Within r2SCAN on r2SCAN+rVV10 geometries, a freestanding (01-12)-oriented α-Al2O3 (corundum structure, R-3c) film 8 cation layers thick (indexed on a 4.8 × 4.8 × 13.0 Å cell, 2×2 cell, bare, doped with 1 Y for Al per 97 Å² cell, dopants in the second cation layer) (remark: the same calculation in r2SCAN+rVV10 missed its lab check) is found to have an Y segregation energy relative to the slab centre (negative if favourable) of -0.720 eV per Y.
Fluorine at an interstitial site in NiSi (Pnma, No. 62) (F2 partial pressure of 1 bar, provided no compound precipitates) was studied in r2SCAN+rVV10 on rescaled r2SCAN geometries (remark: not checked against measurements), where its log10 of the fluorine solubility (atoms per host atom) at 100 °C equals -11.8, its log10 of the fluorine solubility (atoms per host atom) at 400 °C equals -8.3 and its log10 of the fluorine solubility (atoms per host atom) at 800 °C equals -6.7.
Within PBEsol, substitutional arsenic in diamond-cubic Ge (Fd-3m, No. 227) (charge state +1) is found to have a radial distance R of the 4 nearest Ge atoms from As of 2.51 Å.
the reaction NHBr⁺(g) → NBr(g) + H⁺(g) was studied in ωB97M-V//ωB97X-D3(BJ) (remark: not checked against measurements; a ground state's spin is unsure), where its ΔE_diss(0 K) equals 6.73 eV.
Within B2GP-PLYP-D3(BJ)//ωB97X-D3(BJ), the gas-phase dissociative electron attachment e⁻ + CHCl=CHCl → CHClCCl + H⁻ (parent molecule: (Z)-1,2-dichloroethylene) (remark: not checked against measurements) is found to have a thermochemical threshold at 0 K of 4.09 eV.
Within ωB97M-V//ωB97X-D3(BJ), the gas-phase dissociative ionization e⁻ + EtSH → CH2SH⁺ + CH3 + 2 e⁻ (parent molecule: ethanethiol) (remark: not checked against measurements) is found to have a thermochemical threshold at 0 K of 11.06 eV.
A C atom (bonded to 3 H and C) of intact adsorbed EtCOOH on clean (001) face of TiSi2 in the C54 structure (adsorbate coverage of 0.64 per nm²) was studied in RPBE ΔSCF on r2SCAN+rVV10 geometries (remark: its lab check passed, but had no case like this; the thin slab distorts; the surface is metastable, as it has a lower form; a bond of the surface opens), where its C 1s binding energy (referenced to the Fermi level, calibrated to one measured line) equals 285.38 eV.
Within ωB97M-V/SMD//B3LYP-D4 with 12 explicit outer waters, [WO2(OH)2(H2O)2] (solvent: water) (singlet with an octahedral ligand arrangement) is found to have an average net IAO charge on all outer waters combined of 0.14 e.
Within harmonic transition-state theory on RPBE//rev-vdW-DF2, the surface reaction WO(C2H5)Cl3_ads → WOCl3_ads + C2H5_ads over W(110) (remark: a lower path, on which other bonds change too, may exist; only an estimate, as no saddle converged) is found to have a base-10 logarithm of the forward reaction rate constant in s⁻¹ at 200 °C of 1.0, a base-10 logarithm of the forward reaction rate constant in s⁻¹ at 300 °C of 2.9, a base-10 logarithm of the forward reaction rate constant in s⁻¹ at 400 °C of 4.3 and a log10 k_b (s⁻¹ per site, unit coverages) at 300 °C of -7.5.
hydrogen interstitial defect in a-Ga-Zn-O, Ga/Zn = 5/1 (number of atoms: 174, sample index: 3, Fermi level: CBM, reference: ½H2) was studied in HISS (remark: a learned potential made the glass; the activation energy is too high, to judge by measurements), where its combined formation (lowest) and long-range migration energy, E_f + E_b, in the +1 charge state equals 1.57 eV.
α-Zn3P2 (P4_2/nmc, No. 137) was studied in rev-vdW-DF2, where its closest P-Zn contact equals 2.328 Å and its shortest Zn-Zn interatomic distance equals 3.024 Å.
A Ga atom (bonded to 5 O; 3.42 Å from the defect) at an O vacancy holding one H (charge +1; as H on metal; the missing O was bonded to 3 Ga; nearest metals Ga at 1.7 Å, Ga at 1.9 Å, Ga at 2.1 Å, Ga at 3.3 Å and Ga at 3.4 Å) in a-Ga2O3 was studied in r²SCAN (remark: not checked against measurements; a learned potential made the glass; without the cell's charged background, about 0.2 eV higher per unit of positive charge; with the core hole its sign may differ), where its initial-state Ga 1s core-level binding energy shift relative to the Ga average in the defect-free film equals 0.18 eV and its defect-induced initial-state shift in the Ga 1s binding energy of the same atom equals 0.35 eV.
Within ωB97X-D3(BJ), gaseous Ta(tBu)Cl4 (name: (tert-butyl)tetrachlorotantalum) is found to have a q_Hirshfeld(Ta) of 0.63 e, a q_Hirshfeld(tBu) of -0.02 e, a least positive chlorine partial atomic charge (Hirshfeld) of -0.16 e and a highest Hirshfeld charge on any Cl atom of -0.15 e.
Within r2SCAN+rVV10, the tetragonal (P42/nmc) phase of ZrO2 doped with Sc on 6.25% of cation sites, with 1.56% of the O sites vacant for charge compensation (coherent with the (111) plane of the polar phase at -2% biaxial strain, in its own most stable orientation, one SQS supercell (Zr30Sc2O63)) is found to have a mass density ρ of 5.983 g cm⁻³ and an effective frequency of the polar lattice vibrations of 212 cm⁻¹.
Within HSE06 on r2SCAN+rVV10 geometries, vacancy-compensated Mn-doped Pca2₁ ZrO2, Mn on 9.38% of cation sites and vacancies on 4.69% of O sites (fully relaxed, one Zr29Mn3O61 SQS, lowest unconstrained polarization switching pathway found for 32 f.u.) (remark: not checked against measurements; a more distorted form of the stress-free polar phase is lower; its saddle is one of uniform reversal) is found to have an activation barrier for ferroelectric switching of 12.4 meV per formula unit.
Within scalar-relativistic PBE0, the isolated neutral Cl–Cu diatomic system (classical trajectories on the repulsive branch of the lowest potential curve found, at the stated c.m. energy) (remark: not checked against measurements) is found to have a momentum-transfer cross section at 100 eV of 2.98 Å², a momentum-transfer cross section at 300 eV of 1.80 Å², a momentum-transfer cross section at 1000 eV of 0.962 Å² and a momentum-transfer cross section at 3000 eV of 0.459 Å².
Within transition-state theory on HSE06-D3(BJ)//r2SCAN+rVV10, MoO2Cl2 adsorbed on a full inhibitor layer of ethanol (bound by EtOH + OH* → C2H5O* + H2O; 3.4 per nm²) on amorphous WO3 with 4.1 OH per nm² (a model of tungsten's native oxide) (1.46 nm² cell, gas at 10 Pa) (remark: not checked against measurements; one patch of a glass that a learned potential made; with estimated vibrations) is found to have a log10 of the equilibrium fractional coverage of the molecular (non-dissociated) precursor state at 400 °C, ignoring its reactions of -6.6.
N on O's site in amorphous In-Zn oxide (In:Zn = 1:5) (at an O site originally bonded to Zn at 1.94 Å, In at 2.09 Å, In at 2.25 Å) was studied in HISS (remark: a learned potential made the glass; not checked against measurements, and a related check on crystals missed; a single hole may be bound too weakly; one site in one model; may include the glass's own relaxation), where its donor ionization energy (1+/0) equals 0.19 eV, its E_CBM - E(0/1-) equals 1.09 eV, its E(1+/0) - E_VBM equals 2.84 eV and its acceptor ionization energy (0/1-) equals 1.94 eV.
the gas-phase dissociative electron attachment e⁻ + ReO3(OMe) → ReO3 + OCH3⁻ was studied in CCSD(T)//ωB97X-D3(BJ) (remark: not checked against measurements; some of this molecule's thresholds have a large triples correction), where its thermochemical threshold at 0 K equals 2.66 eV.
Within r2SCAN+rVV10, a single Ru adatom at a close-packed step of Rh(100) (remark: the program warned about an electronic state; functionals disagree on its spin; the slab's magnetism may be an artefact) is found to have a total-energy difference, adatom at the base of the step minus adatom on the terrace of -0.359 eV.
Within ωB97M-V//ωB97X-D3(BJ), the gas-phase ion-pair formation e⁻ + GaMe(NMe2)2 → Ga(NMe2)2⁺ + CH3⁻ + e⁻ (remark: not checked against measurements) is found to have a thermochemical threshold at 0 K of 9.46 eV.
Within HISS + transition-state theory with a kT/h prefactor, an O-vacancy center near the dielectric/semiconductor interface of HfO2/SiO2/s-Si0.75Ge0.25(001) (strained to Si) (0.3 Å into the Si0.75Ge0.25 from interface 1, the upper (001) face of Si0.75Ge0.25 against SiO2, total charge +1, reaction: Si-H-Si → Si-Si + H on a nearby anion) (remark: one path at one site in one model; the products have a lower arrangement; not checked against measurements) is found to have a log10 k_−1 (k_−1 in s⁻¹, reverse step, ZPE-corrected) at 125 °C of -4.6 and a log10 k_−1 (k_−1 in s⁻¹, reverse step, ZPE-corrected) at 400 °C of 2.8.
Within HSE06 (relaxed in HSE06), substitutional F at the O site in a-InGaZnO with In:Ga:Zn = 1:3:2 (O site with bonds to Ga (1.82, 1.83 Å) and Zn (1.99 Å) before defect formation, ε_F at the CBM, μ = ½E(F2) and ½E(O2)) (remark: a learned potential made the glass; not checked against measurements; one site in one model; the ion has left its site, so it's more like an interstitial near a neutral vacancy) is found to have a defect formation energy, q = -1 of 0.52 eV.
Within rev-vdW-DF2//r2SCAN+rVV10, the reaction O-W(NtBu)2(NMe2)* + H2O → O-W(NtBu)2(OH)* + HNMe2 (co-reactant's ligand exchange; following O-H* + W(NtBu)2(NMe2)2 → O-W(NtBu)2(NMe2)* + HNMe2; the grafted W is bonded to one O and one OH of the surface) on amorphous InGaZnO4 with 6.9 OH groups per square nanometer (1.16 nm² supercell) (remark: not checked against measurements; one patch of a glass that a learned potential made) is found to have an E_ads before reaction (negative = bound) of -0.91 eV, an overall reaction energy, from separated reactants to separated products of -0.40 eV, a ΔE_rxn from the separated reactants to the separated products, at the most favourable site found of -0.55 eV, a reaction energy from separated reactants to adsorbed products, before desorption of -0.41 eV and an energy needed to release the adsorbed product into the gas phase of 0.01 eV.
An O atom (bonded to 3 In and 1 Zn; 2.62 Å from the defect) at an O vacancy holding two H (charge +2; as one H on metal and a hydroxyl; the missing O was bonded to 3 In and 1 Ga; nearest metals Ga at 1.8 Å, In at 2.3 Å, In at 2.3 Å, In at 2.3 Å and In at 3.5 Å) in non-crystalline In–Ga–Zn oxide with [In]:[Ga]:[Zn] = 5:1:3 was studied in r²SCAN (remark: not checked against measurements; a learned potential made the glass; without the cell's charged background, about 0.2 eV higher per unit of positive charge; with the core hole its sign may differ), where its initial-state O 1s core-level binding energy shift relative to the O average in the defect-free film equals 0.09 eV and its defect-induced initial-state shift in the O 1s binding energy of the same atom equals 0.28 eV.
Within r2SCAN ΔSCF on r2SCAN+rVV10 geometries, a C atom (in C6H15InN; bonded to 2 H, N and C) of reacted (3-dimethylaminopropyl)dimethylindium (split into C6H15InN (on Cu) and CH3 (on Cu)) on bare Cu(111) (coverage 1.14 per nm²) (remark: its lab check passed, but had no case like this; other products may be lower) is found to have a C 1s binding energy (referenced to the Fermi level, calibrated to one measured line) of 285.71 eV.
Within r²SCAN, Cu migration by the interstitial mechanism in monoclinic HfO2 (P21/c) (path: the lowest for long-range travel, charge +2) (remark: a rival form or path lies close; not checked against measurements) is found to have a migration volume (positive if pressure raises the barrier) of 6.4 Å^3.
Within ωB97M-V//ωB97X-D3(BJ), gaseous Ru(allyl)2(cod) (name: bis(allyl)(1,5-cyclooctadiene)ruthenium) is found to have a cation relaxation energy (E_relaxed − E_neutral geometry) of -0.70 eV.
Tricarbonyl(trimethylenemethane)ruthenium adsorbed on a full inhibitor layer of bis(dimethylamino)dimethylsilane (bound by SiMe2(NMe2)2 + H* → SiC4H12N* + C2H7N; 1.9 per nm²), less one molecule per cell, on disordered RuO2/Ru(0001) with 3.8 OH nm⁻², a stand-in for ruthenium's native oxide (surface cell area 1.57 nm²) was studied in transition-state theory on rev-vdW-DF2//r2SCAN+rVV10 (remark: not checked against measurements; its electronic state is in doubt; one patch of a glass that a learned potential made; with estimated vibrations), where its activation energy of non-dissociative desorption at 250 °C (Arrhenius) equals 0.57 eV, its log10 k_des (k_des in s⁻¹) for desorption of the intact molecule at 150 °C equals 10.8, its log10 k_des (k_des in s⁻¹) for desorption of the intact molecule at 250 °C equals 12.1 and its log10 k_des (k_des in s⁻¹) for desorption of the intact molecule at 350 °C equals 13.0.
Rh on W's site in 2H-WSe2 (P63/mmc) was studied in HSE06, where its ZPL (h⁺ capture at q = -1) equals 0.78 eV, its relaxation energy for hole capture in charge state -1 equals 0.13 eV, its average phonon energy for hole capture in charge state -1 equals 16 meV, its classical hole capture barrier (q = -1) equals 0.86 eV, its peak emission energy E_em for hole capture at charge -1 (if radiative) equals 0.66 eV and its emission bandwidth at 300 K for hole capture by a center of charge -1 equals 0.19 eV.
A Ta atom (in C8H24N4Ta; bonded to 4 N, and to Ru of the surface) of reacted Ta(NMe2)5 (split into C8H24N4Ta (on Ru) and C2H6N (on Ru)) on bare Ru(0001) (coverage 0.99 per nm²) was studied in RPBE ΔSCF on r2SCAN+rVV10 geometries (remark: its lab check passed, but had no case like this; its calibration, in a metal, may not carry over; other products may be lower; less sure for a transition metal in a compound), where its Ta 4f7/2 binding energy (referenced to the Fermi level, calibrated to one measured line) equals 23.75 eV.
Within r2SCAN+rVV10, perovskite SrTiO3:Y,Al (2 Y_Sr + 2 Al_Ti per 8 f.u.) (one special quasirandom structure, stress-free, space group P1) (remark: not checked against measurements) is found to have an O weight at the valence band maximum (VBM) of 0.96, a normalised weight w_Ti at the conduction band edge of 0.92 and a normalised weight w_O at the conduction band edge of 0.06.